First-principles data

HSE06 gives the cadmium nickel oxide CdNiO2 [P3m1, trigonal] a computed E_gap of 0.00 eV.